First-principles data

At the PET-MAD-S 1.6 (machine-learned potential) level, Sb substituting for Bi in K4ZnBi2 in C2221 (1 in 8) shows a substitutional energy of -0.3 eV.
At the PBEsol level, Se incorporated on the P sublattice (next to 4 In) in In2AlN2P in Pm (1 out of 4) shows a substitutional energy of -0.1 eV.
At the PBEsol level, Mo substituting for Nb in NbAs2 in C2/m (1 in 16) (remark: doubtful) shows a substitutional energy of 0.9 eV.
At the r2SCAN+SOC level, Bi incorporated on the Sb sublattice in BaSrAgSb in F-43m (1 out of 8) shows a substitutional energy of 0.3 eV.